Computed values

1. Sr2InTaO6 [P21/c]: DFT-r2SCAN elastic constant (C11) 261 GPa, elastic constant (C12) 116 GPa, elastic constant (C13) 114 GPa, elastic constant (C22) 258 GPa, elastic constant (C23) 102 GPa, elastic constant (C33) 269 GPa
2. Ti2O2F3 [Cc, monoclinic]: r²SCAN+U elastic constant (C44) 107 GPa, elastic constant (C55) 35.4 GPa, elastic constant (C66) 36.8 GPa, elastic constant (C15) 6.0 GPa, elastic constant (C25) -16.5 GPa, elastic constant (C35) -22.7 GPa
3. Y2Rh2Ge [C2/c, monoclinic]: DFT-r2SCAN elastic constant (C11) 168 GPa, elastic constant (C12) 93.4 GPa, elastic constant (C13) 85.3 GPa, elastic constant (C22) 154 GPa, elastic constant (C23) 98.6 GPa, elastic constant (C33) 145 GPa
4. BaCrSn2F8 [P-1, triclinic]: r²SCAN+U+rVV10 elastic constant (C11) 83.9 GPa, elastic constant (C12) 21.2 GPa, elastic constant (C13) 16.8 GPa, elastic constant (C22) 71.2 GPa, elastic constant (C23) 33.9 GPa, elastic constant (C33) 84.4 GPa
5. C24H38N4NiO4P2S4 [P-1]: r²SCAN+rVV10 elastic constant (C44) 12.5 GPa, elastic constant (C55) 9.0 GPa, elastic constant (C66) 6.3 GPa, elastic constant (C14) -2.6 GPa, elastic constant (C15) -1.5 GPa, elastic constant (C16) 1.9 GPa
6. CaMg2SbN [P4/mmm]: DFT-r2SCAN elastic constant (C11) 142 GPa, elastic constant (C12) 64.1 GPa, elastic constant (C13) 28.3 GPa, elastic constant (C33) 155 GPa, elastic constant (C44) 59.7 GPa, elastic constant (C66) 95.9 GPa
7. Ca3Pd2In3Ge [P-62m, hexagonal]: DFT-r2SCAN elastic constant (C11) 105 GPa, elastic constant (C12) 46.2 GPa, elastic constant (C13) 40.4 GPa, elastic constant (C33) 84.1 GPa, elastic constant (C44) 34.3 GPa
8. Cu2NiAl [P4/mmm]: DFT-r2SCAN elastic constant (C11) 205 GPa, elastic constant (C12) 172 GPa, elastic constant (C13) 136 GPa, elastic constant (C33) 224 GPa, elastic constant (C44) 93.9 GPa, elastic constant (C66) 124 GPa
9. PbV6O11 [Cc]: r²SCAN+U elastic constant (C11) 311 GPa, elastic constant (C12) 143 GPa, elastic constant (C13) 103 GPa, elastic constant (C22) 304 GPa, elastic constant (C23) 116 GPa, elastic constant (C33) 206 GPa
10. V(CO3)2 [P2_1/c, monoclinic]: r²SCAN+U elastic constant (C46) -3.2 GPa
11. Sc5In2Te2 [Cmce]: DFT-r2SCAN elastic constant (C11) 120 GPa, elastic constant (C12) 42.8 GPa, elastic constant (C13) 45.1 GPa, elastic constant (C22) 129 GPa, elastic constant (C23) 34.9 GPa, elastic constant (C33) 126 GPa
12. Ag3As11 [Cm]: r²SCAN+rVV10 elastic constant (C46) 0.3 GPa
13. Ti2CoPt [P2/m, monoclinic]: DFT-r2SCAN elastic constant (C46) -16.7 GPa
14. MnIn2F8 [C2/m, monoclinic]: r²SCAN+U elastic constant (C44) 21.6 GPa, elastic constant (C55) 52.5 GPa, elastic constant (C66) 28.2 GPa, elastic constant (C15) -38.9 GPa, elastic constant (C25) 11.7 GPa, elastic constant (C35) -2.9 GPa
15. RhInGa2 [Cmcm, orthorhombic]: DFT-r2SCAN elastic constant (C11) 114 GPa, elastic constant (C12) 95.8 GPa, elastic constant (C13) 85.0 GPa, elastic constant (C22) 230 GPa, elastic constant (C23) 51.4 GPa, elastic constant (C33) 178 GPa
16. C10H12CdN4O4 [P-1]: r²SCAN+rVV10 elastic constant (C11) 34.9 GPa, elastic constant (C12) 9.9 GPa, elastic constant (C13) 12.7 GPa, elastic constant (C22) 13.6 GPa, elastic constant (C23) 11.7 GPa, elastic constant (C33) 84.4 GPa